With r2SCAN, we obtain for tetragonal AmSi2 [I4_1/amd, no. 141] a sizes of spin moments (with spin-orbit coupling, Am) of 6.05 μB.